Calculated properties

The (010) surface of Cu6Zn6Al (Fmm2) was studied in DFT-r2SCAN, where its surface energy per unit area equals 1.36 J m⁻².